the gas-phase dissociative ionization e⁻ + AlCl2(SMe) → AlCl2⁺ + SMe + 2 e⁻ by r²SCAN-D4//ωB97X-D3(BJ) (remark: not checked against measurements) => thermochemical threshold energy at 0 K 11.57 eV
gas-phase dissociative electron attachment e⁻ + SiF2(NEtMe) → SiF(NEtMe) + F⁻ by ωB97M-V//ωB97X-D3(BJ) (remark: not checked against measurements) => thermochemical threshold energy at 0 K 0.98 eV
gas-phase dissociative electron attachment e⁻ + Ni(OH)(acac) → Ni(acac)⁻ + OH, acac: acetylacetonato by ωB97M-V//ωB97X-D3(BJ) (remark: not checked against measurements) => thermochemical threshold energy at 0 K 3.31 eV
the gas-phase dissociative electron attachment e⁻ + Ta(SiCl3)Cl4 → Ta(SiCl3)Cl3 + Cl⁻ by r²SCAN-D4//ωB97X-D3(BJ) (remark: not checked against measurements) => thermochemical threshold energy at 0 K 0.29 eV
gas-phase ion-pair formation e⁻ + ZrCl3(OEt) → ZrCl2(OEt)⁺ + Cl⁻ + e⁻ by PBE0-D3(BJ)//ωB97X-D3(BJ) (remark: not checked against measurements) => thermochemical threshold energy at 0 K 8.47 eV
H-loss channel forming Al(AsH3)⁻ in DEA to gaseous AlH(AsH3) by B2GP-PLYP-D3(BJ)//ωB97X-D3(BJ) (remark: not checked against measurements; the neutral has a lower form) => thermochemical threshold energy at 0 K 2.49 eV
ion-pair process [InCl3]2(g) + e⁻ → InCl3⁺(g) + InCl3⁻(g) + e⁻ by PBE0-D3(BJ)//ωB97X-D3(BJ) (remark: not checked against measurements) => thermochemical threshold energy at 0 K 9.66 eV
the gas-phase dissociative electron attachment e⁻ + Ru(cod)(CO)2 → Ru(CO)2⁻ + cod, cod: 1,5-cyclooctadiene by B2GP-PLYP-D3(BJ)//ωB97X-D3(BJ) (remark: not checked against measurements) => thermochemical threshold energy at 0 K 1.61 eV
the gas-phase dissociative electron attachment e⁻ + SiH3CH2SiH2Me → SiH3CHSiH2CH3⁻ + H, parent molecule: 1,3-disilabutane by B2GP-PLYP-D3(BJ)//ωB97X-D3(BJ) (remark: not checked against measurements) => thermochemical threshold energy at 0 K 2.41 eV
the gas-phase dissociative electron attachment e⁻ + Se(SiMe3)Cl → Se(SiMe3) + Cl⁻ by r²SCAN-D4//ωB97X-D3(BJ) (remark: not checked against measurements) => thermochemical threshold energy at 0 K -0.94 eV
dissociative electron ionisation of an isolated RuOBr molecule into RuO⁺, atomic bromine and 2 outgoing electrons by PBE0-D3(BJ)//ωB97X-D3(BJ) (remark: not checked against measurements; a ground state's spin is unsure) => thermochemical threshold energy at 0 K 11.91 eV
the gas-phase dissociative electron attachment e⁻ + SeH(vinyl) → Se(vinyl)⁻ + H by r²SCAN-D4//ωB97X-D3(BJ) (remark: not checked against measurements) => thermochemical threshold energy at 0 K 1.00 eV